A surface Ti atom (bonded to 5 O, and to N of the adsorbate; 1.2 Å below the adsorbate-free surface's top heavy atom; one of 2 alike) beside reacted Hf(NMe2)4 (split into C6H18HfN3 (on O and Ti) and C2H6N (on Ti)) on clean rutile TiO2(110) surface (coverage 0.87 per nm²) was studied in HSE06 ΔSCF on r2SCAN+rVV10 geometries (remark: its lab check passed, but had no case like this; its calibration, in a metal, may not carry over; other products may be lower; less sure, as electrons probably drifted into a level that the hole pulls down; less sure for a transition metal in a compound), where its BE(Ti 2p3/2) relative to E_vac of the surface prior to adsorption (single-line experimental calibration) equals 464.15 eV. Within RPBE ΔSCF on r2SCAN+rVV10 geometries, a surface Ti atom (bonded to 5 N, and to C of the adsorbate; 0.1 Å above the adsorbate-free surface's top heavy atom) beside the adsorbed product of the step AlMe2(OiPr) → AlMe(OiPr)* + Me* on clean TiN(100) surface (coverage 0.86 per nm²) (remark: its lab check passed, but had no case like this; the program warned about the relaxation's electronic state; its calibration, in a metal, may not carry over; the product may have lower forms) is found to have a Ti 2p3/2 binding energy (referenced to the Fermi level, calibrated to one measured line) of 454.98 eV.